1. L12 Pt3Ga (space group Pm-3m): DFT-r2SCAN volumetric mass density 18.23 g/cm^3, ΔE vs. competing phases 21 meV per atom, E$_{coh}$ 5.43 eV/atom, N(E$_F$) 0.68 per eV per atom
2. Co$_2$P (space group No. 225): DFT-PBE volumetric mass density 7.21 g/cm^3, ΔE vs. competing phases -113 meV per atom, E$_{coh}$ 5.08 eV/atom, N(E$_F$) 0.50 per eV per atom; vs experimental value: Co2P (Pnma): density 7.55 g/cm³ (X-ray)
3. CsPb2 (space group P63/mmc): DFT-r2SCAN volumetric mass density 6.69 g/cm^3, E$_{coh}$ 2.34 eV/atom, N(E$_F$) 0.49 per eV per atom
4. NiCo$_2$FeSe$_4$ (space group No. 121): DFT-r2SCAN volumetric mass density 5.54 g/cm^3, ΔE vs. competing phases 85 meV per atom, E$_{coh}$ 3.88 eV/atom, N(E$_F$) 0.38 per eV per atom
5. PbCeCl$_6$ (space group No. 163): r2SCAN+rVV10 volumetric mass density 3.87 g/cm^3, ΔE vs. competing phases 43 meV per atom, E$_{coh}$ 3.86 eV/atom
6. Rb$_2$FeCl$_6$ (space group No. 225): r2SCAN+U volumetric mass density 3.02 g/cm^3, ΔE vs. competing phases 44 meV per atom, N(E$_F$) 0.51 per eV per atom
7. K$_4$Au$_2$O (space group No. 189): DFT-r2SCAN volumetric mass density 4.38 g/cm^3, E$_{coh}$ 2.48 eV/atom
8. CaCu$_2$GeSe$_4$ (space group No. 121): DFT-PBE volumetric mass density 4.65 g/cm^3, E$_{coh}$ 3.52 eV/atom
9. Ni6GaSe2 (space group I4mm): DFT-r2SCAN volumetric mass density 8.18 g/cm^3, ΔE vs. competing phases 51 meV per atom, E$_{coh}$ 4.25 eV/atom, N(E$_F$) 0.53 per eV per atom
10. NaScS$_2$ (space group No. 227): DFT-r2SCAN volumetric mass density 2.76 g/cm^3, ΔE vs. competing phases 14 meV per atom, E$_{coh}$ 4.76 eV/atom
11. BaCuFeS$_3$ (space group No. 12): DFT-r2SCAN volumetric mass density 4.41 g/cm^3, ΔE vs. competing phases -23 meV per atom, E$_{coh}$ 4.43 eV/atom
12. Li$_{14}$Al$_2$Si$_3$ (space group No. 166): DFT-PBE volumetric mass density 1.35 g/cm^3, ΔE vs. competing phases 10 meV per atom, E$_{coh}$ 2.49 eV/atom, N(E$_F$) 0.20 per eV per atom
13. ScAl(BO$_3$)$_2$ (space group No. 149): DFT-r2SCAN volumetric mass density 3.47 g/cm^3, ΔE vs. competing phases 84 meV per atom, E$_{coh}$ 6.74 eV/atom
14. RbC$_2$O$_4$F (space group No. 127): DFT-r2SCAN volumetric mass density 2.29 g/cm^3, ΔE vs. competing phases 41 meV per atom, E$_{coh}$ 5.23 eV/atom
15. 2H-SnS$_2$ (space group No. 164): r2SCAN+rVV10 volumetric mass density 4.39 g/cm^3, ΔE vs. competing phases -86 meV per atom, E$_{coh}$ 3.73 eV/atom; vs experimental value: density 4.5 g/cm³ (berndtite, synthetic), cohesive energy 3.49 eV per atom (heats of formation)
16. RbCdAs (space group No. 187): DFT-r2SCAN volumetric mass density 4.63 g/cm^3, ΔE vs. competing phases 20 meV per atom, E$_{coh}$ 2.08 eV/atom
17. Ni2SiO4 (space group P-3): r2SCAN+U volumetric mass density 4.92 g/cm^3; vs experimental value: Ni2SiO4 (olivine, Pnma): density 4.914 g/cm³ (X-ray density)
18. AcMn$_2$Al$_2$ (space group No. 139): DFT-r2SCAN volumetric mass density 5.79 g/cm^3, ΔE vs. competing phases 40 meV per atom, E$_{coh}$ 3.67 eV/atom, N(E$_F$) 0.55 per eV per atom
19. Ba5Te3I4 (space group C2/m): DFT-r2SCAN volumetric mass density 4.14 g/cm^3, ΔE vs. competing phases 60 meV per atom, E$_{coh}$ 3.88 eV/atom
20. Fe$_2$Te (space group No. 63): r2SCAN+rVV10 volumetric mass density 6.99 g/cm^3, E$_{coh}$ 4.11 eV/atom, N(E$_F$) 0.525 per eV per atom
21. Y$_2$ThSi$_3$ (space group No. 63): DFT-r2SCAN volumetric mass density 6.01 g/cm^3, ΔE vs. competing phases 30 meV per atom, E$_{coh}$ 5.51 eV/atom, N(E$_F$) 0.54 per eV per atom
22. MgBe2P2 (space group P-3m1): DFT-r2SCAN volumetric mass density 2.43 g/cm^3, ΔE vs. competing phases -81 meV per atom, E$_{coh}$ 3.79 eV/atom
23. Mn2MoO4 (space group Fd-3m): DFT-r2SCAN volumetric mass density 5.38 g/cm^3, ΔE vs. competing phases 193 meV per atom, E$_{coh}$ 5.18 eV/atom
24. Ta$_2$W$_2$Co$_3$ (space group No. 191): DFT-r2SCAN volumetric mass density 15.57 g/cm^3, ΔE vs. competing phases 91 meV per atom, E$_{coh}$ 6.60 eV/atom, N(E$_F$) 0.55 per eV per atom
25. KTi2F7 (space group P4/m): r2SCAN+U volumetric mass density 2.83 g/cm^3
26. Sc$_2$Bi (space group No. 129): r2SCAN+rVV10 volumetric mass density 6.82 g/cm^3, ΔE vs. competing phases -28 meV per atom, E$_{coh}$ 4.34 eV/atom, N(E$_F$) 0.63 per eV per atom
27. TlLu$_2$SCl$_5$ (space group No. 2): DFT-PBE volumetric mass density 4.29 g/cm^3, ΔE vs. competing phases -4 meV per atom, E$_{coh}$ 4.26 eV/atom
28. RbCoCl$_3$ (space group No. 221): r2SCAN+U+rVV10 volumetric mass density 3.55 g/cm^3, ΔE vs. competing phases 14 meV per atom
29. LiFeAlF$_6$ (space group No. 5): r2SCAN+U volumetric mass density 3.65 g/cm^3, ΔE vs. competing phases 1 meV per atom
30. Cs$_2$Zn$_3$N$_2$S (space group No. 11): DFT-r2SCAN volumetric mass density 4.07 g/cm^3, ΔE vs. competing phases 65 meV per atom, E$_{coh}$ 2.71 eV/atom
31. LuMg$_3$N$_3$ (space group No. 194): DFT-r2SCAN volumetric mass density 5.41 g/cm^3, ΔE vs. competing phases 61 meV per atom, E$_{coh}$ 4.59 eV/atom
32. Mg$_3$SbN (space group No. 221): DFT-r2SCAN volumetric mass density 4.23 g/cm^3, ΔE vs. competing phases -37 meV per atom, E$_{coh}$ 3.25 eV/atom